CCSD(T)//ωB97X-D3(BJ) predicts that ion-pair production in the gas phase (e + InH(NH3) → NH3⁺ + InH⁻ + e) (remark: not checked against measurements) has a thermodynamic threshold energy at 0 K of 10.19 eV.
PBE0-D3(BJ)//ωB97X-D3(BJ) gives the gas-phase ion-pair formation e⁻ + Si(allyl)(OMe)3 → Si(OMe)3⁺ + allyl⁻ + e⁻ (remark: not checked against measurements) a thermodynamic threshold energy at 0 K of 9.02 eV.
PBE0-D3(BJ)//ωB97X-D3(BJ) gives the gas-phase electron-impact dissociative ionization Sc(NH2)3 + e⁻ → NH2⁺ + Sc(NH2)2 + 2e⁻ (remark: not checked against measurements) a thermodynamic threshold energy at 0 K of 15.32 eV.
r2SCAN-D4//ωB97X-D3(BJ) gives the gas-phase dissociative ionization e⁻ + CoCp(CO)(PH3) → Co(CO)(PH3)⁺ + Cp + 2 e⁻ (remark: not checked against measurements) a thermodynamic threshold energy at 0 K of 10.06 eV.
CCSD(T)//ωB97X-D3(BJ) predicts that the gas-phase dissociative ionization e⁻ + MgHCl → MgH + Cl⁺ + 2 e⁻ (remark: not checked against measurements) has a thermodynamic threshold energy at 0 K of 17.79 eV.
B2GP-PLYP-D3(BJ)//ωB97X-D3(BJ) gives the gas-phase dissociative ionization e⁻ + [CuBr]2 → CuBr⁺ + CuBr + 2 e⁻ (remark: not checked against measurements) a thermodynamic threshold energy at 0 K of 11.91 eV.
r2SCAN-D4//ωB97X-D3(BJ) gives the gas-phase ion-pair formation e⁻ + SbH2(NHMe) → SbH2⁻ + NHMe⁺ (rearranged) + e⁻ (remark: not checked against measurements) a thermodynamic threshold energy at 0 K of 7.00 eV.
B2GP-PLYP-D3(BJ)//ωB97X-D3(BJ) predicts that the gas-phase dissociative ionization e⁻ + APTES → CH3CH2OSi(OCH2CH3)CH2CH2CH2NH2⁺ (rearranged) + OEt + 2 e⁻ (parent molecule: (3-aminopropyl)triethoxysilane) (remark: not checked against measurements; a structure keeps a stray imaginary mode) has a thermodynamic threshold energy at 0 K of 8.78 eV.
CCSD(T)//ωB97X-D3(BJ) gives the gas-phase dissociative electron attachment e⁻ + Me2C=CH2 → CH3C(CH2)2 + H⁻ (parent molecule: isobutene) (remark: not checked against measurements) a thermodynamic threshold energy at 0 K of 3.06 eV.
ωB97M-V//ωB97X-D3(BJ) gives the gas-phase electron-impact dissociative ionization V(O)H + e⁻ → O⁺ + VH + 2e⁻ (remark: not checked against measurements) a thermodynamic threshold energy at 0 K of 19.95 eV.
B2GP-PLYP-D3(BJ)//ωB97X-D3(BJ) predicts that the gas-phase ion-pair formation e⁻ + Ta(GeH3)Cl4 → Ta(GeH3)Cl3⁺ + Cl⁻ + e⁻ (remark: not checked against measurements) has a thermodynamic threshold energy at 0 K of 7.45 eV.
B2GP-PLYP-D3(BJ)//ωB97X-D3(BJ) predicts that the gas-phase dissociative electron attachment e⁻ + Fe(iPr-amd) → Fe + iPr-amd⁻ (iPr-amd: N,N'-diisopropylacetamidinato) (remark: not checked against measurements; a ground state's spin is unsure) has a thermodynamic threshold energy at 0 K of 0.91 eV.
PBE0-D3(BJ)//ωB97X-D3(BJ) gives the gas-phase dissociative ionization e⁻ + ZrCpH → ZrCp + H⁺ + 2 e⁻ (remark: not checked against measurements; a ground state's spin is unsure) a thermodynamic threshold energy at 0 K of 16.63 eV.
ωB97M-V//ωB97X-D3(BJ) gives the gas-phase electron-impact dissociative ionization C5F12 + e⁻ → CF3CF2CFCF2CF3⁺ (rearranged) + F + 2e⁻ (parent molecule: perfluoropentane) a thermodynamic threshold energy at 0 K of 14.08 eV.
PBE0-D3(BJ)//ωB97X-D3(BJ) gives ion-pair production in the gas phase (e + InBr3(C2H4) → C2H4⁺ + InBr3⁻ + e) (remark: not checked against measurements) a thermodynamic threshold energy at 0 K of 8.29 eV.
ωB97M-V//ωB97X-D3(BJ) gives the gas-phase dissociative electron attachment e⁻ + Hhfac → hfac⁻ + H (parent molecule: hexafluoroacetylacetone (enol), hfac: the neutral radical of the hexafluoroacetylacetonato ligand) (remark: not checked against measurements) a thermodynamic threshold energy at 0 K of 0.18 eV.